First-principles data

Q: What does RPBE//rev-vdW-DF2 give for atomic Cl adsorbed on Si-terminated NiSi2(111) precovered with 8.7 Cl per nm² (1.15 nm² cell) (remark: the same calculation in rev-vdW-DF2 missed its lab check on clean surfaces; the surface itself rearranges; the layer rearranges into a higher form than its reference, and a lower one may exist)?
A: The adsorption energy (negative if bound) is -1.39 eV and the change in adsorption energy from the clean surface (positive if weaker) is 1.82 eV.